Simulation summary

compound & symmetry & functional & mean density of states in a window of roughly ±0.2 eV centred on EF [states/eV per atom] \\
\hline
Mo2NbCN2 & I4mm & optB86b-vdW & 0.555 \\